{"compound": "initially bare Au(111), after adsorbing 10.3 F per nm²", "system": "reaction F(g) → F(surface), 0.87 nm² cell", "method": "rev-vdW-DF2//r²SCAN+rVV10", "remark": "r2SCAN+rVV10 missed its lab check; a rebuilt layer, which a real surface needn't reach", "mean energy change of the reaction on going from zero to this coverage [eV]": -2.78}
{"compound": "atomic Cl on CH2CHCH2-precovered (3.4 nm⁻²) Co/Si-terminated CoSi(100)", "system": "1.17 nm² cell", "method": "r²SCAN+rVV10//rev-vdW-DF2", "remark": "the same calculation in rev-vdW-DF2 missed its lab check on clean surfaces; the slab's lower magnetic state isn't used", "binding energy to the surface (negative if bound) [eV]": -3.50, "change in adsorption energy relative to the clean surface (positive = weaker binding) [eV]": 0.05}
{"compound": "amorphous oxide of Ga and Zn in the atomic ratio 1:1", "system": "H atom (of a hydroxyl; nearest O at 0.996 and 1.58 Å; its O has Zn at 2.00 Å (which has 5 O), Zn at 2.03 Å (4 O), Zn at 2.04 Å (3 O)) at interstitial H (charge -1; as a hydroxyl; nearest metals Zn at 2.2 Å, Ga at 2.5 Å, Zn at 2.5 Å, Zn at 2.7 Å and Ga at 3.0 Å)", "method": "LAK on r²SCAN geometries", "remark": "such values missed their lab check, which had only other elements; a learned potential made the glass; metals trap two of the electrons", "C_Q(²H) [MHz]": 0.200, "asymmetry parameter η of the electric field gradient tensor": 0.10}
{"compound": "reaction Pt(CH3)3(Cp)* → Pt(CH3)3* + (Cp)* on Si-terminated PtSi(011) (axes b < a < c) precovered with 3.8 CH3 per nm²", "system": "1.58 nm² cell", "method": "RPBE//rev-vdW-DF2", "remark": "the barrier may be too high, as the path starts above the reactants' lowest state; the saddle has no imaginary mode on a rigid slab; further bonds break past the saddle; the reactant is unbound in this method, so this means little", "forward barrier Ea,fwd, referenced to the adsorbed reactant [eV]": 1.38}
{"compound": "adsorbate-free InP(110)", "system": "band of the C-H stretch of CH3 bonded to N (the lower in wavenumber of 2 such; one mode per cell) at the reacting site after the step SiMe3(NMe2) → SiMe3* + NMe2*, 1.5 nm² cell", "method": "r²SCAN+rVV10", "remark": "the product may have lower forms", "harmonic frequency ω [cm⁻¹]": 2900, "anharmonic vibrational frequency in the Morse approximation [cm⁻¹]": 2768, "ν̃_harm with H replaced by ²H [cm⁻¹]": 2087}
{"compound": "zinc-blende GeSi", "space_group": "F-43m", "system": "Co on Ge's site, ordered model, neutral, 1 unpaired electron, 1e20 defects/cm³", "method": "HSE06 (partly with r²SCAN force constants) + T-matrix and Boltzmann transport", "remark": "the same calculation in r2SCAN missed its lab check; leaves out scattering by the defect's spin or reorientation; rough, as its electronic state depends on the k-points; the real, disordered material conducts heat much less well", "defect contribution to the mean phonon scattering rate at 0.5 THz [ns⁻¹]": 0.29, "defect contribution to the mean phonon scattering rate at 1 THz [ns⁻¹]": 8.1, "defect contribution to the mean phonon scattering rate at 1.5 THz [ns⁻¹]": 170, "defect contribution to the mean phonon scattering rate at 2 THz [ns⁻¹]": 180, "defect contribution to the mean phonon scattering rate at 3 THz [ns⁻¹]": 68, "defect contribution to the mean phonon scattering rate at 4 THz [ns⁻¹]": 66}
{"compound": "Ti substituting for Al at the coincidence interface of Al3Sc(111) with N-terminated wurtzite AlN(000-1)", "system": "substituting on the most open Al site, one solute atom per 1.16 nm², matched at 4:13 surface cells, rotated by 13.9°, AlN strained by 3.2% and 3.2%", "method": "r²SCAN", "remark": "not checked against measurements; an idealized interface, with no sites tried inside the AlN", "segregation energy relative to a substitutional site in bulk Al3Sc (negative = favorable segregation) [eV]": -0.74}
{"compound": "anatase O2Ti", "system": "Mn dopant on a Ti site, charge -1, spin 2, about D2d symmetry, nucleus: Mn with 6 O at 1.90 to 2.02 Å, part of the defect and with the most spin", "method": "PBEsol on HSE06 geometries", "N↑ − N↓ in the atom's Voronoi cell [electrons]": 3.464}
{"compound": "orthorhombic MgO2Zn", "space_group": "Pmc21", "system": "N interstitial, an ordered alloy", "method": "HSE06", "remark": "a lower state may be missing; the host's gap may be too narrow; this method missed its lab check", "ε(3+/+) − Ev [eV]": 0.77, "Ec − ε(3+/+) [eV]": 3.09, "ε(+/0) − Ev [eV]": 2.39, "Ec − ε(+/0) [eV]": 1.48, "ε(0/−) − Ev [eV]": 3.59, "Ec − ε(0/−) [eV]": 0.28}
{"compound": "single zirconium atom on the (110) face of tantalum", "method": "PBEsol", "remark": "the same calculation in r2SCAN+rVV10 missed its lab check on barriers", "lowest hopping diffusion barrier [eV]": 0.273}
{"compound": "rhombohedral Bi2Te3", "space_group": "R-3m", "system": "Cr interstitial", "method": "HSE06", "remark": "a lower state may be missing; this method missed its lab check on levels", "classical barrier for nonradiative hole capture in charge state +1 [eV]": 0.18, "peak emission energy Eem for hole capture at charge +1 (if radiative) [eV]": 0.34}
{"compound": "initially bare Ge(100), with buckled dimers (p(2×2)), then modified (added HF: 3.1 per nm²)", "system": "recoil ejection of GeF from the surface, kick along the outward normal to the group GeF as a whole, which has 3 Ge-Ge bonds to the surface and whose Ge lies 1.66 Å below the highest atom, 1.28 nm² cell at 0 K", "method": "r²SCAN molecular dynamics", "remark": "not checked against measurements", "estimated final outward KE of escaped GeF following a recoil of 6.811 eV [eV]": 0.37, "estimated final outward KE of escaped GeF following a recoil of 7.37 eV [eV]": 0.98}